DFT results

Crystal	System	Method	Remark	Result
pristine Mo(110)	C atom (in C2H6In; bonded to 3 H and In) of the adsorbed product of the step InMe3 → InMe2* + Me*, surface coverage 0.89 nm⁻²	r²SCAN+rVV10	the product may have lower forms	bond length C-H 1.09 Å; bond length C-In 2.16 Å; height above the adsorbate-free surface's top heavy atom 4.4 Å
α-cristobalite SiO2(101) with 4.9 single silanols per nm²	C atom (in C6H15O3Si; bonded to 2 H, O and C; one of 3 alike) of the adsorbed product of the step O-H* + Si(OEt)4 → O-Si(OEt)3* + EtOH, coverage 0.61 per nm²	r²SCAN+rVV10	the product may have lower forms	bond length C-H 1.09 Å; bond length C-O 1.44 Å; bond length C-C 1.51 Å; height above the adsorbate-free surface's top heavy atom 1.8 Å
β-Si3N4(0001) with 6.0 NH2 and 6.0 NH per nm²	C atom (in C2H11AlHfN3; bonded to 3 H and Al; C-Al 1.97 Å) of the adsorbed product of the step Hf-N-H* + AlMe3 → Hf-N-AlMe2* + CH4 (earlier: HfCl4 binds at N-H and loses Cl as HCl, then NH3 replaces the grafted group's Cl with NH2, releasing HCl (three times)), coverage 0.67 per nm²	r²SCAN+rVV10	the product may have lower forms	bond length C-H 1.10 Å; height above the adsorbate-free surface's top heavy atom 4.5 Å
pristine Rh(111)	C atom (in C2H6In; bonded to 3 H and In; one of 2 alike) of the adsorbed product of the step InMe3 → InMe2* + Me*, surface coverage 1.01 nm⁻²	r²SCAN+rVV10	the product may have lower forms	bond length C-H 1.09 Å; bond length C-In 2.18 Å; height above the adsorbate-free surface's top heavy atom 3.5 Å
hydroxylated α-Al2O3(0001), with 15.3 bridging OH per nm²	C atom (in C8H8O2Ru; bonded to H, 2 C and Ru; C-C 1.43 to 1.52 Å, C-Ru 2.25 Å; one of 2 alike) of the adsorbed product of the step Ru(chd)(CO)3 → Ru(chd)(CO)2* + CO (chd = 1,3-cyclohexadiene), coverage 0.73 per nm²	r²SCAN+rVV10	the product may have lower forms	bond length C-H 1.09 Å; height above the adsorbate-free surface's top heavy atom 2.9 Å
hydroxyl-covered monoclinic HfO<sub>2</sub>(-111) with OH densities of 2.3 nm⁻² (terminal) and 2.3 nm⁻² (bridging)	C atom (in CH3O3S; bonded to 3 H and S) of reacted MeSO3H (split into CH3O3S (on Hf) and H (on O)), surface coverage 0.76 nm⁻²	r²SCAN+rVV10	other products may be lower	bond length C-H 1.09 Å; bond length C-S 1.76 Å; height above the adsorbate-free surface's top heavy atom 2.6 Å
pristine (001) facet of C54-type TiSi<sub>2</sub>	C atom (bonded to 2 H, O and C) of intact adsorbed EtOH, surface coverage 0.64 nm⁻²	r²SCAN+rVV10	the thin slab distorts; the surface is metastable, as it has a lower form	bond length C-H 1.09 Å; bond length C-O 1.45 Å; bond length C-C 1.51 Å; height above the adsorbate-free surface's top heavy atom 3.2 Å
bare NiSi(010), in the setting Pnma, whose b is the shortest axis	C atom (in CH3; bonded to 3 H, and to Si of the surface) of reacted ZnMe2 (split into CH3Zn (on Ni and Si) and CH3 (on Si)), coverage 0.89 per nm²	r²SCAN+rVV10	the thin slab distorts; the surface is metastable, as it has a lower form; other products may be lower	bond length C-H 1.09 Å; bond length C-Si (to the surface) 1.89 Å; height above the adsorbate-free surface's top heavy atom 1.9 Å
OH/H-terminated Si(100)-(2×1) (one of each per dimer, all OH on the same side of the dimer row)	C atom (bonded to H, 2 C and Mg; one of 10 alike) of intact adsorbed MgCp2, surface coverage 0.85 nm⁻²	r²SCAN+rVV10	-	bond length C-H 1.08 Å; bond length C-C 1.42 Å; bond length C-Mg 2.34 Å; height above the adsorbate-free surface's top heavy atom 2.6 Å
Ir(111), with a quarter layer of O in fcc hollows (2×2)	C atom (bonded to 2 H and C, and to Ir of the surface; one of 2 alike) of intact adsorbed C2H4, coverage 0.98 per nm²	r²SCAN+rVV10	-	bond length C-H 1.08 Å; bond length C-C 1.40 Å; bond length C-Ir (to the surface) 2.21 Å; height above the adsorbate-free surface's top heavy atom 1.1 Å
bare Ru(0001)	C atom (in C5H5Ru; bonded to H, 2 C and Ru; one of 5 alike) of the adsorbed product of the step RuCp2 → Ru(C5H5)* + C5H5*, coverage 0.99 per nm²	r²SCAN+rVV10	the product may have lower forms	bond length C-H 1.08 Å; shortest bond length C-C 1.42 Å; longest bond length C-C 1.43 Å; bond length C-Ru 2.27 Å; height above the adsorbate-free surface's top heavy atom 3.7 Å
adsorbate-free cubic-phase TaN(100) with structural distortion	C atom (bonded to H and 2 C, and to Ta of the surface; C-C 1.44 to 1.52 Å, C-surface Ta 2.37 Å; one of 4 alike) of intact adsorbed aniline, surface coverage 0.65 nm⁻²	r²SCAN+rVV10	the thin slab distorts; the surface is metastable, as it has a lower form	bond length C-H 1.09 Å; height above the adsorbate-free surface's top heavy atom 1.6 Å